Calculated properties

We ran TPSS on NbRhP (Pnma) and found that its electronic DOS in a window of about ±0.4 eV centered on the Fermi energy is 0.617 states/eV per atom.